Calculated properties

clean (0001) facet of Ru, reaction [C6H6N]* + Hf(MeCp)2Me2 → Me* + [C6H6N]Hf(MeCp)2Me* (Hf(MeCp)2Me2 = dimethylbis(methylcyclopentadienyl)hafnium) at a full inhibitor layer of aniline (bound by aniline → C6H6N* + ½ H2; 1.9 per nm²), less one molecule per cell,, A = 1.57 nm² per cell | r2SCAN+rVV10 (remark: not checked against measurements) | adsorbed-product state energy with respect to the isolated reactants: -1.87 eV
amorphous SiO2 with 4.1 OH/nm², H2O adsorbed on a full inhibitor layer of CF3COOH (bound by CF3COOH + OH* → C2O2F3* + H2O; 3.4 per nm²), A = 1.45 nm² per cell | transition-state theory on r2SCAN+rVV10 (remark: this method missed its lab check on layers' densities and losses; one patch of a glass that a learned potential made; the slab has a lower form) | Arrhenius E_des for intact molecular desorption at 250 °C: 0.51 eV | log10(A_des / s⁻¹) for molecular desorption at 250 °C: 15.9 | log10 of the first-order rate constant for molecular desorption in s⁻¹ at 150 °C: 9.8 | log10 of the first-order rate constant for molecular desorption in s⁻¹ at 250 °C: 11.0 | log10 of the first-order rate constant for molecular desorption in s⁻¹ at 350 °C: 11.8 | log10 of the first-order rate constant for molecular desorption in s⁻¹ at 450 °C: 12.3
aminated monoclinic HfO2(001), with 3.8 bridging NH2 and 3.8 bridging OH per nm², reaction MoF6 → MoF5* + F*, 1.06 nm² cell | optB88-vdW//r2SCAN+rVV10 (remark: r2SCAN+rVV10 missed its lab check on barriers; other bonds change too; the slab has a lower form) | E_TS relative to the separated reactants: -0.89 eV
clean (111) facet of Cu, reaction Hf(NMe2)4 → Hf(NMe2)3* + NMe2* (Hf(NMe2)4 = tetrakis(dimethylamido)hafnium) at a full inhibitor layer of butanoic acid (bound by nPrCOOH → C4H7O2* + ½ H2; 6.1 per nm²), 1.48 nm² surface unit cell, gas-phase pressure of 10 Pa | transition-state theory on optB88-vdW//r2SCAN+rVV10 (remark: not checked against measurements; a lower path may exist; a structure isn't fully relaxed; from a constrained structure, not a true saddle; the inhibitors move aside, over an unknown barrier; with estimated vibrations) | common logarithm of the forward reaction rate coefficient (per second, from the adsorbed state) at 250 °C: -50.1
clean TiN(100), reaction Mo(CO)6 → Mo(CO)5* + CO* at a full inhibitor layer of CF3COOH (bound by CF3COOH → C2O2F3* + ½ H2; 5.6 per nm²), 1.78 nm² surface unit cell, gas-phase pressure of 10 Pa | transition-state theory on r2SCAN+rVV10 (remark: not checked against measurements; a surface atom is drawn up, over an unknown barrier; from a constrained structure, not a true saddle; the final products' energy is unknown; with estimated vibrations) | log10 of the site-normalised net rate (s⁻¹) at 150 °C, parallel reactions not considered: -53.0 | log10 of the site-normalised net rate (s⁻¹) at 250 °C, parallel reactions not considered: -43.2 | log10 of the site-normalised net rate (s⁻¹) at 350 °C, parallel reactions not considered: -36.6
clean (110) facet of W, H2O adsorbed on a full inhibitor layer of trimethylamine (bound by NMe3 → C3H8N* + ½ H2; 3.4 per nm²), A = 1.48 nm² per cell | optB88-vdW//r2SCAN+rVV10 (remark: r2SCAN+rVV10 missed its lab check on layers' densities and losses) | ΔE_ads for the molecularly adsorbed state (negative = stable): -0.23 eV